- Ag6SeO6 [R-3], +2% biaxial strain in the (11-20) plane, other dimensions held: HSE06 calculated lowest direct bandgap 1.364 eV, E_strain 3.511 meV/atom, mean in-plane stress (negative in compression) 2.265 GPa
- BGaO₄Pb [Pnma]: revTPSS calculated lowest direct bandgap 3.384 eV
- B2SbAs [Cm], +2% uniaxial strain along [100]: WC calculated lowest direct bandgap 0.560 eV
- Sr2TaNbN2O4 [P4cc]: DD-RSH-CAM calculated lowest direct bandgap 3.467 eV
- Rb3CoH6 [Fm-3m], +2.4% biaxial strain in the (111) plane: TASK calculated lowest direct bandgap 2.917 eV
- Bi₈O₈STe₃ [P4/mmm]: HSE06 (remark: doubtful) calculated lowest direct bandgap 1.343 eV
- BrHHfSe [R3m]: evGW0@r2SCAN calculated lowest direct bandgap 3.543 eV
- calcium sulphide [P6₃/mmc]: HSE12s calculated lowest direct bandgap 4.044 eV [measured: CaS (phase not stated): smallest direct gap = 5.34 eV (2 K, at X)]